Crystal & Case & Method & Result \\
\hline
Cl_ad on the (100) face of W & 1.2 Cl/nm², most stable site & rev-vdW-DF2 & maximum host-atom displacement Δr_max 0.06 Å; lattice distortion energy of the host 0.06 eV \\
Mo(110) with subsurface interstitial F & weakest-bound of 6 F_ads per cell (10.7 nm⁻²) taken to its lowest-energy site with depth between 2.15 and 4.3 Å, the rest remaining F_ads & rev-vdW-DF2 & maximum host displacement Δr_max due to all F atoms in the cell 0.45 Å; host deformation energy E_def (per cell, all F atoms combined) 3.15 eV \\